DFT results

| Compound | Symmetry | Theory | Mean atomic volume [Å3/atom] |
|---|---|---|---|
| Fe2Rh8Zn2SnPb3 | I4/mmm, #139 | MACE-MPA-0 (machine-learned potential) | 15.9 |